r2SCAN shifted to the HSE06 gap predicts that CaBePF [#129] has a calculated onset above band gap of 0.80 eV, an onset of direct absorption at 10 per μm of 3.35 eV, a direct absorption at 589 nm of 0.017 per μm and an efficiency of an ideal solar cell 0.5 μm thick by direct absorption of 7.1 %. DFT-r2SCAN predicts that Fe2Rh5Ga [#55] has a site moments (Fe) of 3.42 μB and a site moments (Ga) of -0.04 μB. DFT-r2SCAN predicts that NaTlN [#12] has an electrons per atom (filled shells, Tl 6s) of 1.5, a band centre from the Fermi level (filled shells, Tl 6s) of -5.90 eV, an electrons per atom (filled shells, Tl 6p) of 1.8, a band centre from the Fermi level (filled shells, Tl 6p) of -2.42 eV, an electrons per atom (filled shells, N 2p) of 3.5 and a band centre from the Fermi level (filled shells, N 2p) of -7.57 eV. DFT-r2SCAN gives La2YbPdPt2Sn3 [#38] a states at the Fermi level per eV per atom of its element (Sn 5s) of 0.029 and a states at the Fermi level per eV per atom of its element (Sn 5p) of 0.25. r2SCAN+U+rVV10 predicts that CsInVBr6 [P312] has a nearest neighbours (V–Br) of 2.64 Å, a nearest neighbours (In–Br) of 2.69 Å and a nearest neighbours (Cs–Br) of 3.56 Å. r2SCAN+rVV10 gives LiTlRuBr6 [#149] a band centre from the valence band top (filled shells, Br 4p) of -2.38 eV. r2SCAN+rVV10 predicts that C3H3O3N2Br [#11] has a bulk modulus of 14 GPa. DFT-r2SCAN predicts that Mg5CuZn4 [#123] has a bulk modulus of 61 GPa. DFT-HSE06 gives C4H6N4O4 [#2] a calculated band gap of 2.92 eV. r2SCAN+U predicts that K3CeAc2O6 [#12] has a site moments (Ce) of 0.93 μB. DFT-r2SCAN predicts that Y2PtAl8 [#123] has a wavelength (dip in reflectance) of 660 nm and a reflectance (dip in reflectance) of 54 %. DFT-r2SCAN gives MgGeP [#164] a shear modulus of 30.8 GPa, a Young's modulus of 78.9 GPa, a Poisson ratio of 0.28, a density of 3.14 g/cm³, a hydrostatic bulk modulus of 60.3 GPa and a universal anisotropy index of 0.82.